Computed values

CaWF6 (space group Fm-3m), (110) surface, film 8.9 angstroms in thickness | PBEsol | work function: 3.18 eV
Pd3Au2In2Sn (space group R3m), (11-20) surface, film 8.8 angstroms in thickness | HSE06 | work function: 4.38 eV